Calculated properties

indium phosphide (F-43m), periodically ordered alloy containing 1 Be_In per 8 In lattice sites, F-43m In7BeP8 cell, zero net charge, (111)[11-2] shear deformation with all other strains free to relax
functional: RPBE
remark: not checked against measurements; earlier instabilities weren't tested
change in the ideal shear strength from the pure host's: 3.2 %